Formula  Case  Functional  Remark  Average Bader charge on Ni atoms [e]  Average Bader charge on Ta atoms [e]
amorphous Ni$_{50}$Ta$_{50}$  without spin  r2SCAN  a learned potential made the glass  -0.81  0.81